Computed values

r2SCAN+rVV10 gives AlSb2Se2Cl4 (P-1) a total magnetic moment per atom of 0.00 Bohr magnetons per atom. DFT (r2SCAN) predicts that Co3Ir (P-6m2) has a total magnetic moment per atom of 1.52 Bohr magnetons per atom.